Calculated properties

Formula	Space group	Case	Functional	Remark	Result
a-SiO2 with free OH at 1.4 per nm²	-	reaction Si(OCH3)* + CH3OH(g) → Si(OCH3)2* + H* (on O) at a top Si atom (originally bonded to 4 O), surface area of 1.45 nm² per cell	ωB97M-V//r2SCAN+rVV10	not checked against measurements; a state may be metastable; another Si also takes a fifth neighbour, which the equation doesn't show; one patch of a glass that a learned potential made; the site is in a strained three-membered ring; the surface is metastable, as it has a lower form	reaction energy of the ligand's uptake -1.07 eV
bare InAs(110)	-	N atom (in C2H6N; bonded to 2 C, and to In of the surface) of the adsorbed product of the step Hf(NMe2)4 → Hf(NMe2)3* + NMe2*, coverage 0.64 per nm²	HSE06 ΔSCF on r2SCAN+rVV10 geometries	not checked against measurements; the product may have lower forms	core-level N 1s binding-energy shift (relative to N bonded to 2 C and Hf in gaseous Hf(NMe2)4) -1.44 eV
beta-Si3N4	P63/m	O–Hf defect pair (O(i)–Hf(Si)), ground-state structure at each charge state q	DD-r2SCAN	not checked against measurements	relaxation volume (charge -2, Fermi level at the valence band top) 14.7 Å³; relaxation volume (charge -2, Fermi level at the conduction band bottom) 10.2 Å³; slope of the formation energy with tensile biaxial strain in the (001) plane (charge -2, Fermi level at the valence band top) -360 meV/%; slope of the formation energy with tensile strain under uniaxial stress along [100] (charge -2, Fermi level at the valence band top, minimum over orientations) -230 meV/%; slope of the formation energy with tensile strain under uniaxial stress along [100] (charge -2, Fermi level at the valence band top, maximum over orientations) 12 meV/%
F2/chlorinated rutile-TiO2(110) (Cl_t 2.6 nm⁻², Cl_br 2.6 nm⁻²)	-	coverage 0.87 per nm², reacted: split into 2 × F (on Ti), 1 F-F bond opened	r2SCAN+rVV10	not checked against measurements; depends on the slab's thickness; other products may be lower	reactive adsorption energy from the gas (negative if exothermic) -5.35 eV